DFT (r2SCAN) gives AlNbO$_{4}$ (Pbcn) ((001) plane strained biaxially by +2.4%, remaining dimensions unchanged) a mean NN distance of 1.905 Å, a shortest center-to-vertex distance in the Nb coordination polyhedron of 1.929 Å and a longest Nb–X distance (X = first-shell neighbor) of 2.146 Å.
PBE0@PBE gives orthorhombic Cs4HFBr2 (No. 65) (keeping the Cs4HFI2 lattice) a computed minimum vertical band gap of 4.722 eV.
PET-OMat-S (machine-learned potential) predicts that CrMoO$_{6}$ (P4/mmm) (remark: without LO-TO splitting) has a highest-frequency Γ mode without LO–TO splitting of 675 cm⁻¹.
PET-MAD-S 1.6 (machine-learned potential) predicts that Y2InN3 (P-3m1) has an isotropic shear modulus μ (Hill approximation) of 103.5 GPa, a polycrystalline Young's modulus (Hill) of 253.8 GPa, an elastic stiffness constant C$_{11}$ of 305.9 GPa, an elastic stiffness constant C$_{12}$ of 87.80 GPa, an elastic stiffness constant C$_{13}$ of 72.91 GPa and an elastic stiffness constant C$_{33}$ of 311.1 GPa.
DFT (PBEsol) predicts that Li$_{2}$Mg$_{3}$As$_{2}$Se (P4/mmm) has a computed band gap E$_{g}$ of 0.0 eV.
hybrid DFT (HSE06) predicts that Ge$_{5}$SnN$_{8}$ (R$\bar{3}$m) has a computed band gap E$_{g}$ of 2.6 eV.
DFT (PBEsol) predicts that KBiO$_{2}$ (R$\bar{3}$m) (fixed RbBiO$_{2}$ cell) has a hole eff. mass (directional harmonic avg.) of 2.494 m0, an isotropic shear modulus μ (Hill approximation) of 32.13 GPa, a polycrystalline Young's modulus (Hill) of 80.56 GPa, an elastic stiffness constant C$_{11}$ of 122.9 GPa and an elastic stiffness constant C$_{12}$ of 37.38 GPa.
PET-OMat-S (machine-learned potential) gives Sn3SSe2 (I4/mmm) a volume per atom of 27 A^3/atom.
DFT (PBE) predicts that Ce4AuAgCu2 (Pmmm) has a computed band gap E$_{g}$ of 0.0 eV.
DFT (PBEsol) gives tetragonal WO$_{3}$ (P4/ncc) a relative energy E$_{rel}$ (reference: Pbcm structure) of 4.63 meV/atom.
DFT (r2SCAN) predicts that Ta$_{2}$Al$_{3}$C$_{4}$ (P6$_{3}$/mmc) (-2% biaxial strain parallel to (11$\bar{2}$0)) has a volume per atom of 11 A^3/atom.
DFT (LDA) predicts that GaSe (F$\bar{4}$3m) has a formation energy from the elements of -0.2 eV per atom. In the lab, GaSe (phase not stated) shows a formation enthalpy of -35 kcal/mol (298 K, combustion calorimetry).